DFT results

Formula & Space group & Case & Method & Remark & γ_surf [J m⁻²] \\
\hline
RhYO3 & Pnma, orthorhombic & (010) surface plane & DFT-r2SCAN & - & 1.8 \\
Mg2RhTiTaO8 & C2 & (100) surface & DFT-r2SCAN & - & 0.9 \\
Zr2Si & I4/mcm, tetragonal & (101) surface plane & r2SCAN+rVV10 & - & 2.3 \\
Ti4Hg2Mg6O7 & P-3m1, trigonal & (0001) surface plane & DFT-r2SCAN & - & 0.7 \\
Y2SrSi3O10 & P-1, triclinic & (010) surface plane & DFT-r2SCAN & - & 0.8 \\
Al3PSe3 & Cmc21 & (100) surface & DFT-r2SCAN & - & 0.4 \\
Hf3Au4Sn4 & I-42m & (112) surface & DFT-r2SCAN & may be polar & 1.4 \\
CdSnTe2 & R3m & (11-20) surface & r2SCAN+rVV10 & - & 0.4 \\
Sm4Re3Al5 & P21 & (001) surface & DFT-r2SCAN & - & 1.5 \\
TaNiP & Pnma & (012) surface, no spin & DFT-r2SCAN & - & 2.0 \\
Co7Ge2 & P2_1/m, monoclinic & (010) surface plane & DFT-r2SCAN & - & 1.5 \\
In2Au15Cu2Nb & C2/m, monoclinic & (123) surface plane & DFT-r2SCAN & - & 1.0 \\
Hf2Ta4Os2Rh5Sb5Te2 & C2 & (30-1) surface & DFT-r2SCAN & - & 1.7 \\
A15 InNb3 & - & (221) surface plane & DFT-r2SCAN & - & 2.1 \\
NiCoTi2Sb2 & P-4m2, tetragonal & (001) surface plane, no spin & DFT-r2SCAN & - & 1.6 \\
VAuO4 & C2/c, monoclinic & (11-1) surface plane & DFT-r2SCAN & - & 0.4 \\
P4S3I2 & Pnma & (111) surface & r2SCAN+rVV10 & - & 0.1 \\
Ni2CdO4 & I4_1/amd, tetragonal & (103) surface plane & DFT-r2SCAN & - & 0.9 \\
CsNO3 & Pnma, orthorhombic & (001) surface plane & r2SCAN+rVV10 & - & 0.3 \\
ferroelectric NbLiO3 & - & (11-20) surface plane & DFT-r2SCAN & - & 1.2 \\
InTiB & P-6m2, hexagonal & (0001) surface plane & DFT-r2SCAN & - & 0.5 \\
Li2Mo3Se4 & P-1 & (010) surface & DFT-r2SCAN & - & 0.5 \\
TlGaO2 & Ima2 & (100) surface & DFT-r2SCAN & - & 0.8 \\
NbTi2BC2O & P-3m1, trigonal & (0001) surface plane & DFT-r2SCAN & - & 0.1 \\